| Compound | Space group | Case | observed | Functional | Remark | Result |
|---|---|---|---|---|---|---|
| AlGa3SeTe5(010) | Cm | thickness t = 8.3 Å | - | LDA | - | electron affinity 4.15 eV |
| HfMoN | P4/nmm | zirconium-for-hafnium substitution (ZrHf), 25% Zr doping | - | vdW-DF-cx | - | density of states within about 0.4 eV of the Fermi energy 0.414 states/eV per atom |
| RhRu4 | P-3m1 | - | - | HSE06 | - | density of states within about 0.4 eV of the Fermi energy 0.719 states/eV per atom |
| KTe2Zr | R3m | bromine-for-tellurium substitution (BrTe) (site 2 of 2), on 1 of 14 sublattice sites | - | HSEsol | doubtful: the cells may differ in a second way, such as a distortion that only some of them made, so their differences needn't come from the stated change | density of states within about 0.4 eV of the Fermi energy 0.246 states/eV per atom |
| CaIn2Pd(001) | Cmcm | thickness t = 7.7 Å | - | PBEsol | - | surface energy γ 1.14 J/m^2 |
| MoReS3Te | Pm | two-dimensional (2D) nanosheet, 2 layers thick | - | r2SCAN+D3(BJ) | doubtful | work function φ 3.87 eV |
| CoTi4(100) | I4/m | thickness t = 7.0 Å | - | r2SCAN | - | surface energy γ 2.14 J/m^2 |
| As2BGa | P3m1 | selenium-for-arsenic substitution (SeAs) (site 3 of 6), on 1 of 24 sublattice sites | - | LDA | doubtful: the moment doesn't fit the electron count, so bands are partly filled on this k-mesh | net μ_spin per cell 0.549 μB; largest local magnetic moment (spin contribution) 0.032 μB |
| La5NS4(100) | R-3m | thickness t = 13.6 Å | - | PBEsol | - | density of states within about 0.2 eV of the Fermi energy 0.554 states/eV per atom |
| AtBaH(100) | P4/nmm | thickness t = 14.2 Å | - | r2SCAN | - | surface energy γ 0.37 J/m^2 |
| NbRu3Ti2 | - | slab model of the (110) surface, thickness ≈ 9 Å, indexed as {110} in the underlying cubic cell | - | r2SCAN | - | work function φ 4.55 eV |
| theta-TaN | P-6m2 | Mo substituting for Ta, 1 in 18 | - | HSE06 | - | density of states within about 0.4 eV of the Fermi energy 0.065 states/eV per atom |
| GeS2(010) | Fdd2 | thickness t = 15.0 Å | - | r2SCAN | - | electron affinity 4.49 eV |
| Ge3Si4Sn5 | P1 | neutral germanium-site vacancy (VGe) (next to 2 Si and 2 Sn), simulation box of 24 atoms | - | r2SCAN | - | mean radial displacement of the defect's first coordination shell (positive outward) -0.510 Å; largest displacement of a host atom 2.093 Å |
| GaInSTe | R3m | two-dimensional (2D) nanosheet, 1 monolayer | - | r2SCAN+D3(BJ) | - | mh* (harmonic average over directions) 0.220 m₀ |
| Al2Ni2Zn | P-3m1 | neutral aluminum-site vacancy (VAl), relative to the pure elements, supercell of 30 atoms | - | LDA | doubtful: it includes the strain energy of another functional's geometry | formation enthalpy 3.33 eV |
| GeSc2(001) | P4/nmm | thickness t = 14.8 Å | - | LDA | - | work function φ 3.33 eV |
| IrPt3 | Pm-3m | neutral hydrogen interstitial defect (H(i)), 32-atom supercell, Ir-rich conditions | - | MACE-MPA-0 (machine-learned potential) | - | formation enthalpy 0.49 eV |
| zincblende CdS | - | antimony-for-cadmium substitution (SbCd), on 1 of 16 sublattice sites | undoped CdS (cubic, F-43m): band gap = 2.5 eV (298 K) | mTASK | - | calculated largest energy gap near the Fermi level 2.306 eV; calculated occupied-unoccupied gap 0.000 eV |
| HfSi3Ta4 | I4/mcm | - | - | r2SCAN+SOC | doubtful: it includes the strain energy of another functional's geometry | formation enthalpy -0.58 eV per atom |
| hexagonal Sb2Te | P-3m1 | cobalt-for-antimony substitution (CoSb) (site 3 of 3), on 1 of 24 sublattice sites | - | rVV10 | - | ΔE_sub 1.77 eV |
| BiSeBr | P3m1 | sheet, 1 layer | bulk BiSeBr (Pnma): optical gap = 1.54 eV (light polarised E perpendicular to c) | HSE06+D3 | - | calculated band gap Eg 2.24 eV |
| Co2Zn2SnGe | Amm2 | - | - | PBEsol | - | calculated band gap Eg 0.00 eV |
| PtTa | - | slab model of the (110) surface, t_film ≈ 9 Å, surface ∥ parent {11-22}_hex, Pd replacing the outermost Pt | - | SOGGA | - | density of states within about 0.2 eV of the Fermi energy 0.792 states/eV per atom |